DFT results

- Ru(0001) (bare) versus SiOCH, represented by methylated amorphous SiO2 with 2.8 Si–CH3 and 1.4 OH per nm², initial uptake of bis(2,4-dimethylpentadienyl)ruthenium after the inhibitor aniline (100 Pa; a full layer wherever it stays), p_precursor = 10 Pa: transition-state theory on rev-vdW-DF2//r2SCAN+rVV10 (no better than guessing on published processes) (remark: this method missed its lab check on sticking probabilities; first steps on ideal surfaces, not a film's selectivity; one patch of a glass that a learned potential made; the slab may have a lower form; this approach missed its lab check on selectivity; uptake on Ru(0001) may be too high; uptake on SiOCH is rough) log10 of the relative uptake rate on Ru(0001) versus SiOCH at 150 °C 4.4, log10 of the relative uptake rate on Ru(0001) versus SiOCH at 250 °C 3.2, log10 of the relative uptake rate on Ru(0001) versus SiOCH at 350 °C 2.3